DFT results

Compound; Symmetry; System; Method; Remark; Result
Ta2Cr3Fe; R-3m; -; LAK; -; net moment 0.61 μB per atom
La2Co2Ga; R-3m; -; r2SCAN; -; density of states within about 0.2 eV of the Fermi level 1.230 states/eV per atom
FeWCl7; P1; -; HSE06+D3(BJ); -; largest spin moment on one atom 3.564 μB
cubic LiTiIrSn; F-43m, cubic; -; LDA; -; "hole mass (harmonic mean over directions) 0.798 m_e; shear modulus (Hill average) 76.23 GPa; Young's modulus (Hill average) 198.7 GPa; elastic constant C11 230.8 GPa; elastic constant C12 136.9 GPa"
rhombohedral HgZn4Se2Te3; R3m, rhombohedral; -; vdW-DF-C09; -; volume 27.7 Å³ per atom
monoclinic Ni7Ga3; C2/m, monoclinic; -; HSE06; -; density of states within about 0.2 eV of the Fermi level 0.288 states/eV per atom
cubic WGaI6; F-43m, cubic; -; WC; -; computed band gap 0.00 eV
orthorhombic Nb2PtNi3; Pmm2, orthorhombic; -; r2SCAN; -; "density 11.28 g/cm³; mean distance to the nearest neighbour 2.579 Å; lattice constant a 2.799 Å; lattice constant b 3.617 Å; lattice constant c 8.098 Å; mean distance from the Ni site to its 12 nearest neighbours 2.668 Å"
monoclinic Zr2Ta2NbFe; C2/m, monoclinic; -; PBEsol; -; "reflectance at 589 nm 66.33 %; refractive index at 589 nm 3.561; extinction coefficient at 589 nm 4.637; refractive index at 193 nm 1.315; extinction coefficient at 193 nm 2.608"
rutile NbO2; -; -; LDA; -; density of states within about 0.2 eV of the Fermi level 0.498 states/eV per atom
hexagonal Laves phase Mn2Co3Ge; -; (11-20) biaxial strain, ε = -1%; PBEsol; -; net moment 1.62 μB per atom
cubic MoMnIrGe; F-43m, cubic; -; PBEsol; doubtful; lowest optical phonon at the zone centre (negative if imaginary) 172.7 cm⁻¹
cubic MoIr; Pm-3m, cubic; -; PBEsol; -; "density of states within about 0.2 eV of the Fermi level 1.933 states/eV per atom; mean Fermi velocity 3.944 10⁵ m/s; energy relative to the Pmma structure 686.3 meV/atom"
monoclinic Al2Sn2O7; C2/c, monoclinic; -; sX-LDA; -; computed band gap 3.68 eV
tetragonal Sc3Ru2Ga; P4/mmm, tetragonal; -; PBEsol+DMFT; -; "largest lasting moment of a d shell in the paramagnet 0.034 μB; largest instantaneous moment of a d shell 1.437 μB; mass enhancement of the quasiparticles 1.051"
trigonal ordered MoS1.75Te0.25; P3m1, trigonal; -; GFN1-xTB (tight binding); doubtful: it relaxed to a cell whose proportions differ from the given one's by over 8%; "shear modulus (Hill average) 28.20 GPa; Young's modulus (Hill average) 72.63 GPa; elastic constant C11 153.9 GPa; elastic constant C12 31.96 GPa; elastic constant C13 14.95 GPa"
InAl6P7; R3m; +2% uniaxial strain along [11-20], other dimensions held; r2SCAN; -; computed band gap 1.30 eV
rhombohedral CoIn2PbO6; R3, rhombohedral; -; HSE06; -; net moment 0.30 μB per atom
rhombohedral MoTi5ZrN7; R3m, rhombohedral; -; PBEsol; -; volume 9.7 Å³ per atom
monoclinic CaZn3O4; Cm, monoclinic; -; r2SCAN; -; mean electron mass 0.25 electron masses
rhombohedral ZnGaSbS; R3m, rhombohedral; -; HSE06; -; volume 24.7 Å³ per atom
orthorhombic K2PdO2; Immm, orthorhombic; -; PBEsol; -; "shear modulus (Hill average) 19.92 GPa; Young's modulus (Hill average) 53.95 GPa; Poisson's ratio (Hill average) 0.354; longitudinal speed of sound in a polycrystal 4.418 km/s; transverse speed of sound in a polycrystal 2.100 km/s"
rhombohedral Hf3V2C2N3; R3m, rhombohedral; -; MACE-MPA-0 (machine-learned potential); -; "shear modulus (Hill average) 149.0 GPa; Young's modulus (Hill average) 376.3 GPa; elastic constant C11 466.5 GPa; elastic constant C12 163.9 GPa; elastic constant C13 163.1 GPa; elastic constant C33 468.7 GPa"
monoclinic Na2ScTiO4; P2/m, monoclinic; -; r2SCAN; -; "spin polarisation near the Fermi level 99.26 %; largest spin moment on one atom 0.803 μB"